DFT results

According to r²SCAN+rVV10 with HSE06 band edges, monolayer MoSe2 on PdTe2 (remark: this method failed a lab check: a barrier's change between two contacts, against spectra) has an electron barrier of 0.916 eV and a hole barrier of 0.889 eV. At the r²SCAN+rVV10 level, tetragonal MgH2(110) covered by cubic InP(110) shows a work of separation of 0.486 J/m², a shortest distance across of 1.45 Å and an interface dipole of 0.646 eV. At the r²SCAN level, the K/SiGe(001) contact shows an interface energy of -0.0815 J/m². At the HSE06+SOC level, the In0.625Al0.25Ga0.125As/In0.1875Al0.8125As0.75Sb0.25 heterojunction (substrate: InP(001)) shows an electron barrier from the first layer into the second of 0.699 eV, a hole barrier from the first layer into the second of 0.00818 eV, a computed first layer's gap of 0.924 eV and a computed second layer's gap of 1.63 eV. According to r²SCAN+rVV10 with HSE06 band edges, the hexagonal GaN(10-10)/monoclinic V2O5(001) heterojunction, lattice match 2 has a valence offset (film less substrate) of 1.63 eV and a conduction offset (film less substrate) of 2.00 eV. At the r²SCAN+rVV10 level, tetragonal MoSi2(001) covered by cubic ZrN(100) shows a work of separation of 2.97 J/m², a shortest distance across of 1.85 Å and a contact potential of -2.43 eV. At the r²SCAN+rVV10 level, P-3m1 TiS2(0001) on R-3c InF3(11-20), fit 3 shows a work of separation of 0.192 J/m², a shortest distance across of 2.85 Å and an interface dipole of -0.297 eV. At the r²SCAN+rVV10 level, orthorhombic AlGaN2(010) [wurtzite (10-10)] covered by cubic TiN(100), lattice match 2 shows a shortest distance across of 1.96 Å and an interface dipole of -1.48 eV. At the r²SCAN+rVV10 level, cubic ZnSe(100) covered by cubic GaAs(100), lattice match 2 shows a work of separation of 2.50 J/m², a shortest distance across of 2.39 Å and an interface dipole of -0.640 eV. At the r²SCAN+rVV10 level, orthorhombic GeSe(100) covered by cubic Si(100), lattice match 3 shows a work of separation of 0.943 J/m², a shortest distance across of 2.38 Å and an interface dipole of 0.424 eV. According to r²SCAN+rVV10, orthorhombic SiS2(010) covered by cubic ZnSe(100) has a work of separation of 0.332 J/m², a shortest distance across of 2.93 Å and an interface dipole of 0.824 eV. According to r²SCAN+rVV10, fluorite ThO2(111) covered by hexagonal Sc5Si3(0001) has a shortest distance across of 2.03 Å and an interface dipole of 1.57 eV. According to a dielectric-dependent hybrid+SOC, Ca0.5Pb0.5SnO3/AgNbO3 on SrTiO3(001) has a hole barrier from the first layer into the second of 0.0657 eV, a computed first layer's gap of 3.51 eV and a computed second layer's gap of 2.18 eV. At the r²SCAN+rVV10 with HSE06 band edges level, Ia-3 La2O3(110) on P-43m Cu3NbSe4(110) shows a valence offset (film less substrate) of -1.18 eV and a conduction offset (film less substrate) of 1.58 eV. At the r²SCAN+rVV10 level, cubic BaS(100) covered by body-centered tetragonal In(001), lattice match 2 shows a shortest distance across of 2.83 Å and an interface dipole of 1.74 eV. According to r²SCAN+rVV10, P63/mmc MnTe(11-20) on P42/nmc HfO2(101) has a work of separation of 0.910 J/m², a shortest distance across of 2.01 Å and an interface dipole of 0.856 eV. According to r²SCAN+rVV10 with HSE06 band edges, Fm-3m NaF(100) on Fm-3m Cs2SnCl6(100) has a valence offset (film less substrate) of -1.63 eV and a conduction offset (film less substrate) of 3.29 eV. According to r²SCAN, the ThNi2RuBe2(1 5 0) surface (space group No. 65) (spin polarisation off) has a work function of 3.6 eV. According to r²SCAN+rVV10, trigonal GeO2(10-11) covered by hexagonal CdS(11-20) has a shortest distance across of 1.72 Å. According to r²SCAN+rVV10 with HSE06 band edges, orthorhombic AlGaN2(010) [wurtzite (10-10)] with a WC-type MoP(10-10) overlayer (remark: this method failed a lab check: a barrier's change between two metals on one substrate) has an electron barrier of 1.09 eV and a hole barrier of 3.30 eV. At the r²SCAN+rVV10 with HSE06 band edges level, the hexagonal GaS(0001)/monoclinic MnPS3(001) heterojunction shows a valence offset (film less substrate) of 0.710 eV and a conduction offset (film less substrate) of 0.000574 eV. At the r²SCAN level, Fe6Be2N (space group No. 225) shows a strain at the best simple match to hexagonal BN(0001) that keeps its symmetry of 2.3 %. According to r²SCAN, HfZrO4 (space group No. 2) has a magnetic moment of 0.0 μB per atom. According to r²SCAN+rVV10, Fm-3m CsF(100) on R-3m RbSmS2(0001) has a work of separation of 0.349 J/m², a shortest distance across of 2.56 Å and an interface dipole of 1.50 eV. At the HSE06+SOC level, In0.3125Ga0.6875As0.75Sb0.25/In0.125Al0.75Ga0.125As0.625Sb0.375 on InP(001) shows an electron barrier from the first layer into the second of 0.767 eV, a hole barrier from the first layer into the second of 0.265 eV and a computed second layer's gap of 1.53 eV. At the r²SCAN+rVV10 with HSE06 band edges level, Fm-3m TiC(100) on Fm-3m SrS(100) (remark: this method failed a lab check: a barrier's change between two metals on one substrate) shows an electron barrier of 1.87 eV and a hole barrier of 1.55 eV. According to r²SCAN+rVV10, orthorhombic Si2N2O(110) covered by fcc Cu(100) (remark: this method failed a lab check: work of separation) has a work of separation of 1.93 J/m². According to r²SCAN, the ErSi/Si(001) contact has an interface energy of 1.04 J/m². At the r²SCAN+rVV10 level, cubic AlP(110) covered by rock-salt KF(100) shows a work of separation of 0.662 J/m², a shortest distance across of 1.75 Å and an interface dipole of -3.35 eV. According to r²SCAN+rVV10, tetragonal SnO2(110) covered by tetragonal Ta3B2(100) (remark: this method failed a lab check: work of separation) has a work of separation of 3.17 J/m². According to r²SCAN, LuBN2 (space group No. 167) has a shear modulus of 93 GPa and a Young's modulus of 239 GPa. According to r²SCAN, Ta2Cr3Ge (space group R-3m) has a formation energy of -0.1 eV per atom.